DFT results

r²SCAN+rVV10 run on BiSbO4 (P21/c), (10-2) surface finished: specific surface energy = 0.7 J m⁻²